Simulation summary

At the rev-vdW-DF2//r2SCAN+rVV10 level, tetrakis(dimethylamido)hafnium adsorbed on a full inhibitor layer of trichloro(propyl)silane (bound by Si(nPr)Cl3 → SiC3H7Cl* + 2 Cl*; 1.3 per nm²) on bare Ru(0001) (1.57 nm² cell) (remark: not checked against measurements; the inhibitors move aside, over an unknown barrier) shows a non-dissociative adsorption energy (negative if bound) of -1.33 eV.

At the r2SCAN with HSE06 band edges level, an interstitial Cl atom in cubic Sc2O3 (Ia-3, #206) (remark: a lower state may be missing; such peaks were too low in GaN) shows a luminescence band maximum for radiative capture of an electron by the defect with charge 0 of 2.42 eV.

According to transition-state theory with Eckart tunneling on ωB97M-V//ωB97X-D3(BJ), the gas-phase silylation AlCl3 + SiH4 → Al(SiH3)Cl2 + HCl (remark: not checked against measurements) has a log10 of the bimolecular rate constant in cm³/(molecule·s) at 100 °C (high-pressure limit) of -35.9, a log10 of the bimolecular rate constant in cm³/(molecule·s) at 200 °C (high-pressure limit) of -30.9, a log10 of the bimolecular rate constant in cm³/(molecule·s) at 300 °C (high-pressure limit) of -27.6 and a log10 of the bimolecular rate constant in cm³/(molecule·s) at 400 °C (high-pressure limit) of -25.3.

According to PBEsol on HSE06 geometries, an interstitial Ta atom in 4H-SiC (4H polytype, charge 0, spin 1/2, about C3v symmetry, nucleus: Si with 4 C at 1.86 to 2.00 Å and 1 Ta at 2.47 Å, 2.47 Å from the atom with the most spin, mean of 3 alike) has a Voronoi spin population of the atom of 0.044 electrons.

At the scalar-relativistic CCSD(T) level, a pair of neutral Na and Mg atoms in vacuum (lowest electronic state found, head-on collision, vs. center-of-mass energy) (remark: not checked against measurements) shows a r_min at 1 eV of 2.293 Å, a r_min at 3 eV of 1.868 Å, a r_min at 10 eV of 1.353 Å, a r_min at 30 eV of 1.043 Å, a r_min at 100 eV of 0.789 Å and a r_min at 300 eV of 0.541 Å.

At the rev-vdW-DF2 level, the reaction NiCp(NO)* → Ni(Cp)* + NO* on Ni(111) shows a TS Ni···N distance (bond cleavage) of 2.29 Å, an imaginary frequency of the transition state (magnitude, rigid slab) of 296 1/cm, a q_Bader(ads) at the TS of -0.40 e and an E_ZPE(TS) − E_ZPE(IS) of -0.04 eV.

According to rev-vdW-DF2, Al atom adsorbed on the surface of a freestanding 1T-ZrSe2 monolayer (remark: a shallow level, mostly set by the cell's size; depends on the cell's size; such values missed their lab check) has a (+1/0) donor level above the valence band of 0.29 eV, a (+1/0) donor level below the conduction band of 0.17 eV and a charge-state transition energy E(+1/0) on the absolute vacuum scale of -5.47 eV.

At the PBE0-D3(BJ)//ωB97X-D3(BJ) level, the gas-phase dissociation CuCl(py) → Cu(py) + Cl (py: pyridine) (remark: not checked against measurements) shows a bond dissociation energy D_0 of 4.96 eV.

At the LAK on r2SCAN geometries level, an In atom (bonded to 5 O at 2.06 to 2.37 Å) in amorphous In-Ga-Zn oxide (In:Ga:Zn = 1:2:1) (defect-free, quenched sample 2) (remark: such values missed their lab check, which had only other elements; a learned potential made the glass) shows a C_Q(¹¹⁵In) of -243 MHz.

At the HSE06 on r2SCAN geometries level, a Ga atom (bonded to 4 O; 3.90 Å from the defect) (the higher in coupling of 2 such) at an O vacancy holding one H (charge -1; as H on metal; the missing O was bonded to 3 Ga; nearest metals Ga at 1.5 Å, Ga at 1.6 Å, Ga at 2.1 Å, Ga at 2.7 Å and Ga at 3.4 Å) in amorphous In-Ga-Zn oxide (In:Ga:Zn = 1:4:1) (remark: such values missed their lab check; a learned potential made the glass; metals trap two of the electrons, and in HSE06 such forms are almost never as stable as charge +1) shows a nuclear quadrupole coupling constant C_Q of ⁷¹Ga of 23.6 MHz.

According to r2SCAN with semicore states, an O atom (bonded to 3 In and 1 Zn at 2.00 to 2.46 Å) in amorphous mixed oxide of indium, gallium and zinc in the atomic proportions 2:1:3 (melt-quench model no. 1, without defects) (remark: such values missed their lab check; a learned potential made the glass) has a ¹⁷O quadrupole coupling C_Q (eQV_zz/h) of 4.19 MHz.

At the r2SCAN+rVV10 level, monoclinic (P21/c) Hf0.5Zr0.5O2 with Cr on 6.25% of the cation sites and compensating vacancies on 1.56% of the O sites (stress-free, one quasi-random Hf15Zr15Cr2O63 cell) shows a mean strain-clamped static permittivity, electronic plus ionic of 18.2, a minimum principal value of the static relative permittivity tensor at fixed strain of 15.3, an intermediate principal static dielectric constant (strain-clamped) of 18.8 and an ε_max^S (static, largest principal value) of 20.4.